Formula; Case; Functional; Remark; Result
propan-2-ol on the clean aluminum (111) surface; associative (non-dissociative) adsorption at 0.91 nm⁻²; r2SCAN+rVV10; -; "deformation energy of the surface 0.08 eV; E(adsorbate in adsorbed geometry) − E(relaxed free adsorbate) 0.07 eV; interaction term of the adsorption energy, with adsorbate and surface in their deformed geometries -0.84 eV; nonlocal dispersion contribution to the adsorption energy -0.24 eV"
ZrCl4 adsorbed on fluorinated bixbyite In2O3(111), with 10.1 F per nm²; coverage 0.56 per nm², intact; r2SCAN+rVV10; "one of several forms of this termination; a bond of the surface opens"; "deformation energy of the surface 2.59 eV; E(adsorbate in adsorbed geometry) − E(relaxed free adsorbate) 1.58 eV; interaction term of the adsorption energy, with adsorbate and surface in their deformed geometries -6.69 eV; nonlocal dispersion contribution to the adsorption energy -0.53 eV; zero-point energy change upon adsorption (ΔZPE) 0.03 eV; maximum adsorbate vibrational wavenumber (harmonic approximation) 400 cm-1"
O2 adsorbed on graphite(0001); associative (non-dissociative) adsorption at 0.77 nm⁻²; r2SCAN+rVV10; -; "deformation energy of the surface 0.00 eV; E(adsorbate in adsorbed geometry) − E(relaxed free adsorbate) 0.00 eV; interaction term of the adsorption energy, with adsorbate and surface in their deformed geometries -0.13 eV; nonlocal dispersion contribution to the adsorption energy -0.09 eV; zero-point energy change upon adsorption (ΔZPE) 0.01 eV; maximum adsorbate vibrational wavenumber (harmonic approximation) 1572 cm-1"
BCl3 adsorbed on Ge(111), with one Cl on each top Ge atom; coverage 0.80 per nm², intact; r2SCAN+rVV10; -; "deformation energy of the surface 0.00 eV; E(adsorbate in adsorbed geometry) − E(relaxed free adsorbate) 0.00 eV; interaction term of the adsorption energy, with adsorbate and surface in their deformed geometries -0.28 eV; nonlocal dispersion contribution to the adsorption energy -0.19 eV; zero-point energy change upon adsorption (ΔZPE) 0.01 eV; maximum adsorbate vibrational wavenumber (harmonic approximation) 945 cm-1"
SiH2(NHtBu)2 adsorbed on chlorinated rutile TiO2(110), with 2.6 terminal Cl and 2.6 bridging Cl per nm²; associative (non-dissociative) adsorption at 0.44 nm⁻²; r2SCAN+rVV10; "at best metastable, as a reacted form is lower in r2SCAN+rVV10; a bond of the surface opens"; "deformation energy of the surface 0.19 eV; E(adsorbate in adsorbed geometry) − E(relaxed free adsorbate) 0.14 eV; interaction term of the adsorption energy, with adsorbate and surface in their deformed geometries -1.69 eV; nonlocal dispersion contribution to the adsorption energy -0.73 eV"
CO on unpassivated IrO2(110); associative (non-dissociative) adsorption at 0.83 nm⁻²; r2SCAN+rVV10; the thin slab distorts; "deformation energy of the surface 0.36 eV; E(adsorbate in adsorbed geometry) − E(relaxed free adsorbate) 0.01 eV; interaction term of the adsorption energy, with adsorbate and surface in their deformed geometries -3.01 eV; nonlocal dispersion contribution to the adsorption energy -0.16 eV; zero-point energy change upon adsorption (ΔZPE) 0.10 eV; maximum adsorbate vibrational wavenumber (harmonic approximation) 2125 cm-1"
O3 adsorbed on fluorinated α-Al2O3(0001), with 5.1 terminal F and 5.1 bridging F per nm²; coverage 0.73 per nm², intact; r2SCAN+rVV10; -; "deformation energy of the surface 0.41 eV; E(adsorbate in adsorbed geometry) − E(relaxed free adsorbate) 0.05 eV; interaction term of the adsorption energy, with adsorbate and surface in their deformed geometries -1.17 eV; nonlocal dispersion contribution to the adsorption energy -0.20 eV; zero-point energy change upon adsorption (ΔZPE) 0.06 eV; maximum adsorbate vibrational wavenumber (harmonic approximation) 1320 cm-1"
OH on AlN(10-10) with NH2 on all top Al sites and H on all top N sites, one per site; associative (non-dissociative) adsorption at 1.08 nm⁻²; r2SCAN+rVV10; -; "deformation energy of the surface 1.53 eV; E(adsorbate in adsorbed geometry) − E(relaxed free adsorbate) 0.01 eV; interaction term of the adsorption energy, with adsorbate and surface in their deformed geometries -2.55 eV; nonlocal dispersion contribution to the adsorption energy -0.11 eV; zero-point energy change upon adsorption (ΔZPE) 0.10 eV; maximum adsorbate vibrational wavenumber (harmonic approximation) 3841 cm-1"
AlEt3 adsorbed on Si(111), with one Cl on each top Si atom; associative (non-dissociative) adsorption at 0.87 nm⁻²; r2SCAN+rVV10; -; "deformation energy of the surface 0.00 eV; E(adsorbate in adsorbed geometry) − E(relaxed free adsorbate) 0.00 eV; interaction term of the adsorption energy, with adsorbate and surface in their deformed geometries -0.52 eV; nonlocal dispersion contribution to the adsorption energy -0.37 eV"
EtSH adsorbed on amorphous Si3N4 with 4.3 F and 4.3 NH per nm²; associative (non-dissociative) adsorption at 0.86 nm⁻²; r2SCAN+rVV10; "one small patch, and a learned potential made the glass; the surface is metastable, as it has a lower form"; "deformation energy of the surface 0.03 eV; E(adsorbate in adsorbed geometry) − E(relaxed free adsorbate) 0.01 eV; interaction term of the adsorption energy, with adsorbate and surface in their deformed geometries -0.62 eV; nonlocal dispersion contribution to the adsorption energy -0.30 eV"
SiHMe3 adsorbed on fluorinated rutile SnO2(110), with 4.7 terminal F and 4.7 bridging F per nm²; associative (non-dissociative) adsorption at 0.78 nm⁻²; r2SCAN+rVV10; at best metastable, as a reacted form is lower in r2SCAN+rVV10; "deformation energy of the surface 0.59 eV; E(adsorbate in adsorbed geometry) − E(relaxed free adsorbate) 0.16 eV; interaction term of the adsorption energy, with adsorbate and surface in their deformed geometries -1.28 eV; nonlocal dispersion contribution to the adsorption energy -0.35 eV"
WF6 adsorbed on α-cristobalite SiO2(101) with 4.9 Cl per nm²; coverage 0.61 per nm², intact; r2SCAN+rVV10; -; "deformation energy of the surface 0.01 eV; E(adsorbate in adsorbed geometry) − E(relaxed free adsorbate) 0.00 eV; interaction term of the adsorption energy, with adsorbate and surface in their deformed geometries -0.32 eV; nonlocal dispersion contribution to the adsorption energy -0.22 eV"